First-principles data

According to HSE06, the Cd–H complex ($\mathrm{Cd_{In}}$–$\mathrm{H_{i}}$) in ZB InP (most stable geometry for each charge state) has a change in formation energy at a hydrostatic volume change of -1.5% (charge 0) of 75 meV, a change in formation energy at a hydrostatic volume change of +1.5% (charge 0) of -74 meV, a change in formation energy at -2% biaxial strain in the (001) plane in the most favourable orientation (charge 0) of 75 meV, a change in formation energy at +2% biaxial strain in the (001) plane in the most favourable orientation (charge 0) of -104 meV, a change in formation energy at -1% strain under uniaxial stress along [110] in the most favourable orientation (charge 0) of 18 meV and a change in formation energy at +1% strain under uniaxial stress along [110] in the most favourable orientation (charge 0) of -31 meV.
At the r²SCAN+rVV10//rev-vdW-DF2 level, H$_2$ adsorbate on tetragonal WSi$_2$(112) (Si termination) precovered with CH at 4.8 nm⁻² (surface cell area 1.24 nm²) (remark: the same calculation in rev-vdW-DF2 missed its lab check on clean surfaces; the surface itself rearranges) shows an adsorption energy (negative if bound) of -0.08 eV and a change in adsorption energy from the clean surface (positive if weaker) of -0.02 eV.
According to finite-field PBEsol, those unreacted Si-H bonds that were held in place (9 per cell) around the step SiH3CH3(g) → SiH2CH3* + H* (at two bonded surface atoms (bare Si and bare Si)) on otherwise H-passivated (110) surface of Si (cell area 1.3 nm²) (remark: not checked against measurements; each bond is taken as a local mode) has a summed infrared intensity of their stretches (before the step, field normal to the surface) of 67 km/mol.
According to r²SCAN with semicore states, an O atom (bonded to 2 Ga and 1 Zn at 1.82 to 2.22 Å) in amorphous mixed oxide of indium, gallium and zinc in the atomic proportions 1:4:1 (no defects, quench #5) (remark: such values missed their lab check; a learned potential made the glass; the sign means little, as η is near 1) has a quadrupole coupling C_Q of ¹⁷O of 5.73 MHz.
According to HSE06 ΔSCF on r²SCAN+rVV10 geometries, a surface O atom (bonded to Si, and to Ta of the adsorbate; 0.1 Å above the adsorbate-free surface's top heavy atom) beside the adsorbed product of the step O-Ta(NMe2)4* + NH3 → O-Ta(NH2)(NMe2)3* + HNMe2 (earlier: Ta(NMe2)5 binds at O-H and loses NMe2 as HNMe2) on SiO$_2$(101) (α-cristobalite, single SiOH: 4.9 nm⁻²) (adsorbate coverage of 0.61 per nm²) (remark: its lab check passed, but had no case like this; the product may have lower forms) has a core-level O 1s binding energy (from the vacuum level of the adsorbate-free surface, calibrated to one measured line) of 536.40 eV and a core-level O 1s binding-energy shift (relative to the substrate's own line) of -1.55 eV.
According to LDA + Kubo-Greenwood on PBEsol geometries, Nb randomly substituted for Rh in cubic Rh (Fm$\bar{3}$m, no. 225) (mean over directions with stationary atoms, 5.8 defects for every 100 sites of the host lattice) has a residual resistivity of 14.6 μΩ cm and a residual resistivity per defect concentration of 2.5 μΩ cm per % of sites.
At the LDA on r²SCAN+rVV10 geometries level, a shorted capacitor of wurtzite AlN (0001) on Pt(111) and under Ti-ended TiN(111) (8 cation planes thick, fcc Pt and rock-salt TiN strained to fit the film, abrupt single-domain model, at the bottom electrode) (remark: the same calculation in r2SCAN+rVV10 missed its lab check; an electrode reconstructed; includes any change in the interface's bonding) shows a change in the electron barrier on polarization switching (pointing away from the electrode minus toward it) of -0.01 eV.
According to BEEF-vdW on rescaled rev-vdW-DF2 geometries, outward diffusion of F at the Si/Ti-terminated TiSi(210) surface (axes b < c < a, the most weakly bound atom of an adsorbed layer of 10.3 F atoms/nm² (10 per cell), with the others left on the surface, from its most stable site 2.15 to 4.3 Å deep to that up to 2.15 Å deep) (remark: not checked against measurements; not the effective barrier, as the route passes a lower minimum that would trap the atom) has an energy of the saddle point relative to the starting site (without zero-point energy) of 0.77 eV.
According to r2SCAN, a Zn atom (bonded to 4 O; 3.92 Å from the defect) at interstitial H (charge -1; as H on metal; nearest metals In at 1.8 Å, Zn at 1.8 Å, Zn at 2.8 Å, Zn at 2.9 Å and Zn at 3.0 Å) in amorphous In-Zn oxide (In:Zn = 1:5) (remark: such values missed their lab check; a learned potential made the glass; usually not the lowest form at this charge) has a quadrupole coupling C_Q of ⁶⁷Zn of -21.6 MHz and a field-gradient asymmetry η of 0.23.
According to HISS, C interstitial near the nitrided SiO$_2$/4H-SiC interface on the polar faces (0.6 Å into the amorphous SiO2 from interface 2, the C face, (000-1), of 4H-SiC against nitrided SiO2, bonded to 2 C at charge +2, bonded to 1 C + 3 Si at charge -2) (remark: one site in one model; includes a wider rearrangement of the stack; its rebonding leaves an atom further out short of a bond; the defect moves or rebonds away from this site; not converged with the cell's size; the same calculation in HSE06 missed its lab check) has a transition level above valence band of 4H-SiC (+1/0) of 1.76 eV.
At the r2SCAN level, the recoil ejection of GeH from the surface of Si$_{0.5}$Ge$_{0.5}$(100) terminated with OH on the Si and H on the Ge of every mixed Si–Ge dimer, in an alternating arrangement along the row (T = 0 K, supercell area 1.22 nm², outward normal recoil of the whole GeH species, with its Ge atom 2.14 Å deeper than the topmost atom and 3 Ge–Si bonds to the surface) shows a mean length of its Ge-Si bonds to the surface (before the kick) of 2.42 Å, a Ge-H bond length within the group (before the kick) of 1.55 Å and a total Bader charge of the group (before the kick) of -0.29 e.
According to PBE0-D3(BJ)/SMD//B3LYP-D4, Si-O bond breaking by HF$_2$⁻(aq) in SiO$_2$ modeled as a SiF$_3$-OSiH$_3$ cluster (6 additional explicit water molecules, 1 M etchant, associative mechanism) (remark: this method missed its lab check) has a Gibbs energy of the fourth transition state relative to the separated reactants (Si-O breaks, 25 °C) of -10.5 kJ/mol and a Gibbs energy of the product complex relative to the separated reactants (25 °C) of -17.0 kJ/mol.
According to r2SCAN, an In atom (bonded to 6 O; 2.46 Å from the defect) at an O vacancy holding two H (charge +2; as one H on metal and a hydroxyl; the missing O was bonded to 2 Ga; nearest metals Ga at 1.8 Å, Ga at 2.0 Å, Ga at 2.7 Å, In at 3.3 Å and In at 3.5 Å) in amorphous indium gallium oxide with an atomic In:Ga ratio of 1:2 (remark: not checked against measurements; a learned potential made the glass; without the cell's charged background, about 0.2 eV higher per unit of positive charge; with the core hole its sign may differ) has an initial-state In 1s binding-energy shift (relative to its element's mean in the defect-free film) of -0.19 eV and an initial-state In 1s binding-energy shift (relative to the same atom without the defect) of 0.04 eV.
At the harmonic transition-state theory on rev-vdW-DF2 level, the reaction CH2CH* → C2H2* + H* on Ir(100) (remark: this method missed its lab check on barriers) shows a log10 of the forward rate constant in s⁻¹ (200 °C) of 10.6, a log10 of the forward rate constant in s⁻¹ (300 °C) of 11.0, a log10 of the forward rate constant in s⁻¹ (400 °C) of 11.4 and a log10 of the backward rate constant in s⁻¹ (300 °C, per site at unit coverages) of 4.0.
According to ωB97M-V/SMD//B3LYP-D4, the oxidative attack of H$_2$O$_2$ on the Ge–Si bond of the Ge(SiH$_3$)(OH)F–SiH$_3$ cluster model of SiGe in water (microsolvated by 3 additional H2O, c(etchant) = 1 mol/L, oxidation in multiple steps) (remark: this method missed its lab check; rough, as its top isn't a saddle; ωB97M-V's barriers for Ge and SiGe are far above those from measured etch rates) has a Gibbs energy barrier at 25 °C (largest rise from the reactants or any minimum reached first) of 73.9 kJ/mol, a log10 of the Eyring rate per bond in s⁻¹ (25 °C, 1 mol/L of etchant) of -0.2 and a log10 of the second-order Eyring rate constant per bond in L mol⁻¹ s⁻¹ (25 °C, dilute limit) of -0.2.
At the PBEsol level, GaN with 25% cation-site Cr doping in the layered-hexagonal (h-BN-type) phase, layers held planar (no applied stress, one SQS realization with cell contents Ga$_{36}$Cr$_{12}$N$_{48}$) (remark: not checked against measurements; an electronic state is unsure) shows a lattice constant a of 3.362 Å and a lattice constant c of 4.459 Å.
At the HSE06 level, interstitial H near the interface of amorphous Al2O3 on ZnO(11-20) (1.8 Å into the amorphous Al2O3 from interface 1, bonded to 1 O at charge +1, bonded to 1 Al at charge -1) (remark: one site in one model) shows a net spin moment (charge state 0) of 1 μB, an intrinsic atomic orbital (IAO) charge of the H atom (charge state 0) of 0.01 e and a largest Hirshfeld spin of one atom, on H (charge state 0) of 0.41 μB.
According to r²SCAN ΔSCF on r²SCAN+rVV10 geometries, an N atom (bonded to 2 C and Sn; N-C 1.37 to 1.46 Å, N-Sn 2.10 Å) of intact adsorbed Sn(NMe2)4 on beta-Si$_3$N$_4$ (0001) (clean surface) (adsorbate coverage of 0.67 per nm²) (remark: its lab check passed, but had no case like this; the surface is metastable, as it has a lower form) has a core-level N 1s binding energy (from the vacuum level of the adsorbate-free surface, calibrated to one measured line) of 404.58 eV, a core-level N 1s binding-energy shift (relative to the substrate's own line) of 1.94 eV, an initial-state part of the N 1s shift (relative to the substrate's own line) of 2.09 eV and a final-state (screening) part of the N 1s shift (relative to the substrate's own line) of -0.15 eV.
At the r²SCAN+rVV10 level, polar orthorhombic (Pca21) Hf$_{0.5}$Zr$_{0.5}$O$_2$ with Sc on 6.25% of the cation sites and Cl on 3.12% of the anion sites (no applied stress, one SQS realization with cell contents Hf$_{15}$Zr$_{15}$Sc$_2$O$_{62}$Cl$_2$) shows a volume per cation site of 33.99 Å³ and a mean polar displacement of the anions from their fluorite sites of 0.298 Å.
According to HSE06, Co on Hf's site in HfZrO4 (Pc) (polar orthorhombic phase, Hf and Zr in alternate (001) planes, charge -3, spin 1, about C1 symmetry, nucleus: O with 2 Zr at 1.97 to 2.04 Å, 1 Co at 2.02 Å and 1 Hf at 2.88 Å, 2.02 Å from the atom with the most spin) has an isotropic ¹⁷O hyperfine coupling a of -11.2 MHz, an axial ¹⁷O hyperfine coupling b (A∥ = a + 2b) of -2.19 MHz, a net spin on the atom (in its Voronoi cell) of 0.006 electrons, a net s spin on the atom (in its PAW sphere) of 0.002 electrons and a net p spin on the atom (in its PAW sphere) of 0.013 electrons.
At the ωB97M-V/SMD//B3LYP-D4 level, the aqueous cleavage of the Si-N bond of Si(OH)3-NH2 (a cluster model of silicon nitride) by HF (6 further explicit waters, etchant at 1 mol/L, associative path) (remark: this method missed its lab check) shows an electronic energy of the reactant complex relative to the separated reactants of -88.6 kJ/mol, an electronic energy of the first transition state relative to the separated reactants (Si-F forms) of -64.5 kJ/mol, an electronic energy of the intermediate relative to the separated reactants (adduct) of -126.8 kJ/mol, an electronic energy of the second transition state relative to the separated reactants (Si-N breaks and H transfer) of -99.7 kJ/mol and an electronic energy of the product complex relative to the separated reactants of -131.9 kJ/mol.
At the r2SCAN level, an O atom (bonded to 2 In and 2 Zn; 3.34 Å from the defect) at an O vacancy (charge 0; the missing O was bonded to 2 In and 1 Zn; nearest metals Zn at 1.6 Å, In at 1.7 Å, In at 1.8 Å, In at 3.3 Å and Zn at 3.6 Å) in amorphous indium zinc oxide with an atomic In:Zn ratio of 1:2 (remark: not checked against measurements; a learned potential made the glass; with the core hole its sign may differ) shows an initial-state O 1s binding-energy shift (relative to its element's mean in the defect-free film) of 0.26 eV and an initial-state O 1s binding-energy shift (relative to the same atom without the defect) of 0.16 eV.
According to LAK on r²SCAN geometries, a Ga atom (bonded to 4 O; 2.50 Å from the defect) at an O vacancy with one H 2.2 Å away (charge -1; as H on metal; the missing O was bonded to 3 Ga; the metals nearest to the vacant site are Ga at 1.5 Å, Ga at 1.6 Å, Ga at 2.2 Å, In at 3.2 Å and Ga at 3.4 Å) in amorphous indium gallium oxide with an atomic In:Ga ratio of 1:5 (remark: such values missed their lab check; a learned potential made the glass; metals trap two of the electrons, and in HSE06 such forms are almost never as stable as charge +1) has a quadrupole coupling C_Q of ⁷¹Ga of 8.9 MHz.
According to PW6B95-D3(BJ)//ωB97X-D3(BJ), the gas-phase ligand-exchange reaction AlH(CH$_3$)Cl + SiH$_4$ → AlH$_2$Cl + SiH$_3$CH$_3$ (remark: not checked against measurements) has a reaction enthalpy at 298 K of 9.4 kJ/mol.
At the r²SCAN ΔSCF on r²SCAN+rVV10 geometries level, a Cl atom (bonded to Al, and to Al of the surface; Cl-Al 2.56 Å, Cl-surface Al 2.21 Å) of intact adsorbed AlCl3 on AlN(0001) with 3/4 ML of F (1 ML = one per top-layer Al atom) (adsorbate coverage of 1.00 per nm²) (remark: its lab check passed, but had no case like this; the slab has an unscreened polarization field; partly dissociated, with a bond stretched by over 18%; the slab's own field lowers the top's lines by roughly 0.55 eV against the substrate's; at best metastable, as a reacted form is lower; a bond of the surface opens) shows a core-level Cl 2p3/2 binding energy (from the vacuum level of the adsorbate-free surface, calibrated to one measured line) of 205.30 eV.
According to r²SCAN+rVV10, Ca adatom on a free-standing 1T-TiS$_2$ monolayer containing a single top-layer S vacancy (relaxed adsorption configuration, approached from below) (remark: the spin state depends on the k-mesh) has a Hirshfeld moment of Ca of 0.00 μB and a net spin moment of 3.1 μB.
According to r²SCAN+rVV10//rev-vdW-DF2, CH$_3$CH(CH$_3$)OH(ads) → CH$_3$C(CH$_3$)OH(ads) + H(ads) on Mo(110) at a N(CH$_3$)$_2$ precoverage of 4.5 nm⁻² (surface cell area 1.12 nm²) (remark: the same calculation in rev-vdW-DF2 missed its lab check on clean surfaces' barriers; the layer rearranges into a higher form than its reference, and a lower one may exist; it binds differently on the clean surface) has an energy of the transition state less that on the clean surface, both relative to the gas of 1.62 eV.
According to r²SCAN+rVV10, the etch step Cl2(g) → Cl (on 1 O and 2 Zr) + Cl (on 1 Zr) (Cl2 breaking its Cl-Cl bond) on monoclinic ZrO$_2$ (001) surface without adsorbates (1.07 nm² surface cell) (remark: not checked against measurements; no saddle was found; the barrier from the intact adsorbed state is unknown; the molecule's bond ends only stretched, and its full parting wasn't followed; the surface is metastable, as it has a lower form) has an activation barrier (from the start of the path) of 0.00 eV.
At the r2SCAN level, an O atom (bonded to 2 In and 2 Zn; 3.70 Å from the defect) at interstitial H (charge +1; as a hydroxyl; nearest metals Ga at 2.4 Å, Zn at 2.6 Å, In at 2.7 Å, Ga at 3.2 Å and Zn at 3.3 Å) in low-density amorphous InGaZnO$_4$ (4.75 g/cm³) (remark: such values missed their lab check; a learned potential made the glass; includes a lasting rearrangement of the glass) shows a quadrupole coupling C_Q of ¹⁷O of 2.15 MHz and a field-gradient asymmetry η of 0.52.
At the LAK on r²SCAN geometries level, an O atom (bonded to 2 Ga and 1 Zn; 3.06 Å from the defect) at interstitial H (charge -1; as H on metal; nearest metals Ga at 1.6 Å, Zn at 2.3 Å, Zn at 2.4 Å, Ga at 2.7 Å and Zn at 3.1 Å) in amorphous mixed oxide of indium, gallium and zinc in the atomic proportions 1:3:2 (remark: such values missed their lab check; a learned potential made the glass; usually not the lowest form at this charge; the sign means little, as η is near 1) shows a quadrupole coupling C_Q of ¹⁷O of 4.15 MHz.
According to r²SCAN+rVV10, polar orthorhombic HfO$_2$ (space group 29) with cation-site Y at 6.25% and compensating O vacancies on 1.56% of the O sublattice (+1% biaxially strained (111) film, disorder represented by a single Hf$_{30}$Y$_2$O$_{63}$ SQS, concerted polarization flip, polar and spacer layers exchanging roles) (remark: another path to the same state is lower) has a volume per cation site (at the transition state) of 35.13 Å³ and a calculated band gap (at the transition state) of 4.06 eV.
According to r²SCAN+rVV10, a neutral Al atom on Ge's site in Cl-covered Ge(001)-2×1 (1.28 nm² cell) has a mean length of the Al atom's bonds to the host (in the sixth atomic layer) of 2.45 Å, a mean length of the Al atom's bonds to the host (in the ninth atomic layer) of 2.45 Å and a mean length of the Al atom's bonds to the host (in the top atomic layer, without that site's Cl) of 2.45 Å.